DFT results

Task: estimate the scalar-relativistic LDA result for an isolated Ag⁰–Ta⁰ atom pair (pair energy minus the sum of the isolated-atom energies, lowest state found) (remark: not checked against measurements; lacks spin-orbit coupling, which matters here).
Answer: interaction energy (1.8 Å apart) 4.222 eV, interaction energy (2 Å apart) 0.194 eV, interaction energy (2.2 Å apart) -1.511 eV and interaction energy (2.4 Å apart) -2.125 eV

Task: estimate the r²SCAN+rVV10 result for initially unpassivated iridium (111) surface with iodine adsorbed to an areal density of 5.2 atoms/nm² (periodic surface cell, 0.76 nm² in area) (remark: from a provisional projection).
Answer: mean ICOHP of the intact back bonds to Ir before the modification (surface Ir bonded to 1 I of the added atoms) -1.53 eV and mean ICOHP of the intact back bonds to Ir after the modification (surface Ir bonded to 1 I of the added atoms) -1.49 eV